DFT results

Within RPBE//rev-vdW-DF2, CNH bound to the Si-terminated (210) face of HfSi (unit cell with b < c < a) (remark: the same calculation in rev-vdW-DF2 missed its lab check) is found to have a formation energy referenced to gas-phase CH4, NH3 and H2 of 2.42 eV.